Calculated properties

Calculations on an In atom (bonded to 6 O; 3.86 Å from the defect) at an O vacancy (charge 0; the missing O was bonded to 1 In and 3 Ga; nearest metals Ga at 1.8 Å, Ga at 2.3 Å, Ga at 2.3 Å, In at 2.4 Å and Ga at 3.6 Å) in am-InGaZnO₄ with LAK on r²SCAN geometries (remark: such values missed their lab check, which had only other elements; a learned potential made the glass; it may ionize in a larger cell) yield a C_Q(¹¹⁵In) of -208 MHz.